| compound | space group | case | functional | electron affinity (EA) [eV] | measured |
|---|---|---|---|---|---|
| HfSe3 | Cmcm | (130) surface, ending in Se over Se (out of HfSe), Hf (out of HfSe), Se and Se, from the bulk band edges | r2SCAN+rVV10 | 4.87 | - |
| Y₂FeCrO₆(010) slab | P2₁/c | terminated by 2 O, with Y beneath, from the bulk band edges | HSE06 | 3.32 | - |
| KCdGeAs₂(100) slab | P1̄ | K-terminated, with K and 2 As beneath, from the bulk band edges | HSE06 | 1.59 | - |
| C₃H₄KN₃OS₃(011) slab | P1̄ | terminated by H (out of HN), with S (out of HS), H (out of HS), N (out of HN) and C beneath, from the bulk band edges | HSE06 | 3.05 | - |
| V₂O₅ (divanadium pentoxide) | Pnma | (001) surface plane, terminated by half a plane of O, with O, O, V, 2 O, V, V, 2 O, V, O, O, 2 O and O beneath, from the bulk band edges | r2SCAN+rVV10 | 6.75 | V2O5 (Pmmn): electron affinity = 6.46 eV |
| KPO₃NH₃ (potassium hydrogen phosphoramidate) | P2₁/c | (001) surface plane, K-terminated, with O beneath, from the bulk band edges | HSE06 | -0.12 | - |
| petedunnite (CaZnSi2O6) | C2/c | (110) surface, ending in O (out of SiO2) over SiO (out of SiO2) and O, from the bulk band edges | HSE06 | 2.92 | - |
| Y2Si2O7 | P21/m | (12-1) surface, ending in 2 O over 2 O and O, from the bulk band edges | HSE06 | 2.49 | - |
| Sr₂SnS₅(010) slab | P2₁2₁2 | S-terminated, with SrS beneath, from the bulk band edges | HSE06 | 4.00 | - |
| HfTiO4 | P2/c | (010) surface, ending in 2 O over Ti, from the bulk band edges | HSE06 | 3.71 | - |
| ZnMnAl₄Se₈(001) slab | P4̄ | terminated by half a plane of Al, with 2 Se and MnAl beneath, from the bulk band edges | r2SCAN+rVV10 | 4.67 | - |
| PbTi₂O₆(101̄) slab | C2/m | O-terminated, with O and Ti beneath, from the bulk band edges | HSE06 | 5.98 | - |
| BaAgScSe₂S(001) slab | Cmcm | terminated by half a plane of BaAgS, with Se beneath, from the bulk band edges | HSE06 | 2.58 | - |
| Y2GeO5 | C2/c | (20-1) surface, ending in O over O, from the bulk band edges | r2SCAN | 1.99 | - |
| La₃SbO₃(102̄) slab | C2/m | terminated by 2 O, with LaO beneath, from the bulk band edges | HSE06 | 1.79 | - |
| Sc₂O₂S (scandium oxysulphide) | P6₃/mmc | (101̄2) surface plane, Sc-terminated, with O beneath, from the bulk band edges | HSE06 | 1.38 | - |
| Sr₂ZnWO₆ (strontium zinc tungstate) | I4/m | (112) surface plane, terminated by 2 O, with O beneath, from the bulk band edges | r2SCAN | 3.15 | - |
| BeSiAsP | Cc | (010) surface, ending in BeP over SiAs, from the bulk band edges | HSE06 | 4.08 | - |
| Cs₃AlAs₂(001) slab | P2₁/c | Cs-terminated, with Cs and As beneath, from the bulk band edges | HSE06 | 0.73 | - |
| MgGe(PO₄)₂(001) slab | C2/m | terminated by half a plane of Ge, with O beneath, from the bulk band edges | HSE06 | 1.63 | - |
| CaLa2TiO6 | P21/c | (111) surface, ending in O over O and 2 O, from the bulk band edges | r2SCAN | 2.29 | - |
| Au2SnF8 | P-1 | (1-11) surface, ending in F over F and AuF, from the bulk band edges | r2SCAN+rVV10 | 7.11 | - |
| Sr₂YAlS₅(010) slab | Cmc2₁ | S-terminated, with S beneath, from the bulk band edges | r2SCAN | 4.38 | - |
| Sr₂YTaO₆ (strontium yttrium tantalate) | I4/m | (001) surface plane, O-terminated, with 2 Sr beneath, from the bulk band edges | r2SCAN | 0.19 | - |